Relaxed structures from a DFT study of Al(CH3)3 adsorbed on Ru(0001) precovered with 2.5 acac per nm²

They can include metastable forms and reference structures, such as a clean host or a free molecule. Learned potentials proposed many of the starting structures, and made any amorphous part.

A slab (AlC23H37O8Ru100), relaxed in rev-vdW-DF2 with the first 50 atoms held:
169
Lattice="13.5531 0 0 -6.7765 11.7373 0 0 0 30" pbc="T T F"
Ru 0 1.565 6
Ru 2.711 1.565 6
Ru 5.421 1.565 6
Ru 8.132 1.565 6
Ru 10.842 1.565 6
Ru -1.355 3.912 6
Ru 1.355 3.912 6
Ru 4.066 3.912 6
Ru 6.777 3.912 6
Ru 9.487 3.912 6
Ru -2.711 6.26 6
Ru 0 6.26 6
Ru 2.711 6.26 6
Ru 5.421 6.26 6
Ru 8.132 6.26 6
Ru -4.066 8.607 6
Ru -1.355 8.607 6
Ru 1.355 8.607 6
Ru 4.066 8.607 6
Ru 6.776 8.607 6
Ru -5.421 10.955 6
Ru -2.711 10.955 6
Ru 0 10.955 6
Ru 2.711 10.955 6
Ru 5.421 10.955 6
Ru 1.355 0.782 8.138
Ru 4.066 0.782 8.138
Ru 6.777 0.782 8.138
Ru 9.487 0.782 8.138
Ru 12.198 0.782 8.138
Ru 0 3.13 8.138
Ru 2.711 3.13 8.138
Ru 5.421 3.13 8.138
Ru 8.132 3.13 8.138
Ru 10.843 3.13 8.138
Ru -1.355 5.477 8.138
Ru 1.355 5.477 8.138
Ru 4.066 5.477 8.138
Ru 6.777 5.477 8.138
Ru 9.487 5.477 8.138
Ru -2.711 7.825 8.138
Ru 0 7.825 8.138
Ru 2.711 7.825 8.138
Ru 5.421 7.825 8.138
Ru 8.132 7.825 8.138
Ru -4.066 10.172 8.138
Ru -1.355 10.172 8.138
Ru 1.355 10.172 8.138
Ru 4.066 10.172 8.138
Ru 6.777 10.172 8.138
Ru 0.014 1.573 10.274
Ru 2.712 1.56 10.258
Ru 5.433 1.564 10.285
Ru 8.126 1.565 10.253
Ru 10.851 1.573 10.256
Ru -1.355 3.914 10.325
Ru 1.339 3.903 10.279
Ru 4.063 3.906 10.276
Ru 6.759 3.916 10.257
Ru 9.487 3.909 10.264
Ru -2.707 6.263 10.279
Ru -0.008 6.26 10.29
Ru 2.715 6.259 10.281
Ru 5.414 6.265 10.271
Ru 8.12 6.272 10.261
Ru -4.064 8.613 10.286
Ru -1.362 8.608 10.279
Ru 1.357 8.599 10.288
Ru 4.067 8.597 10.279
Ru 6.771 8.606 10.289
Ru -5.412 10.949 10.255
Ru 2.699 10.949 10.258
Ru -2.721 10.961 10.269
Ru 0.006 10.956 10.277
Ru 5.43 10.956 10.268
Ru 4.094 0.798 12.312
Ru 9.513 0.789 12.326
Ru 12.176 0.773 12.29
Ru 2.747 3.093 12.301
Ru 5.416 3.111 12.313
Ru 8.161 3.177 12.333
Ru 4.084 5.431 12.342
Ru 6.818 5.476 12.303
Ru 9.436 5.499 12.303
Ru -0.003 7.837 12.345
Ru 2.743 7.811 12.338
Ru 8.128 7.825 12.317
Ru -1.379 10.2 12.313
Ru 4.1 10.209 12.325
Ru 6.785 10.181 12.302
Ru 1.336 0.789 12.443
Ru 6.784 0.782 12.433
Ru 0.005 3.077 12.389
Ru 10.76 3.12 12.368
Ru 1.37 5.442 12.357
Ru -1.391 5.474 12.407
Ru -2.727 7.837 12.364
Ru -4.071 10.205 12.385
Ru 1.357 10.186 12.351
Ru 5.466 7.809 12.471
O 9.233 2.816 14.097
H 2 5.571 14.147
C 9.086 1.427 14.347
O 3.086 7.782 14.342
C 0.728 0.224 14.445
C 1.171 1.656 14.43
O 0.198 2.597 14.403
O 0.004 7.661 14.382
C 4.337 8.229 14.424
O 1.282 10.428 14.368
H 3.862 10.386 14.377
C 7.641 1.056 14.493
O 4.356 5.234 14.456
C -0.108 6.362 14.482
O -2.757 7.684 14.461
O -4.261 10.358 14.515
C -1.391 5.7 14.611
C 0.435 11.435 14.569
C -2.626 6.432 14.741
C 5.469 7.339 14.673
H -1.352 10.192 14.742
H 13.225 0.176 14.753
H 2.839 2.998 14.854
C 1.113 5.59 14.887
H 6.999 1.802 14.985
H -1.378 4.693 15.039
C 5.278 5.945 14.974
C 4.434 9.626 14.98
H 5.467 9.965 15.114
C -5.214 10.94 15.094
H 3.163 1.287 15.238
C 2.386 2.065 15.239
H 0.888 4.564 15.194
H 8.836 6.225 15.166
H 6.327 7.804 15.166
H 5.225 0.14 15.345
H 11.042 1.211 15.27
H 9.754 4.679 15.314
C -0.849 11.039 15.257
H 6.85 4.58 15.434
C 9.98 1.038 15.508
C 9.788 5.768 15.47
H 1.635 6.17 15.668
H 3.047 11.727 15.787
H 3.893 9.646 15.945
C 6.161 5.254 15.978
H 2.071 2.267 16.283
H -0.597 10.654 16.262
H 9.719 1.669 16.381
C -5.463 10.597 16.537
H 5.535 4.621 16.625
H 6.751 5.951 16.585
H 9.935 5.956 16.551
H -5.021 9.623 16.784
H 7.015 10.606 16.769
H -4.994 11.368 17.173
H -1.949 4.17 18.392
H -2.079 5.827 18.974
H 10.183 4.653 19.34
C -2.28 4.779 19.253
H 1.046 5.1 20.094
Al -1.294 4.264 20.874
C 0.617 4.692 21.022
H 1.209 3.807 21.306
H 0.79 5.438 21.817
H 11.281 2.209 22.038
C 11.367 3.274 22.317
H 10.339 3.624 22.498
H -1.641 3.308 23.272
